Simulation summary

CsAuF6 (cesium hexafluoroaurate(V)) (R-3) by r2SCAN → calculated band gap 2.95 eV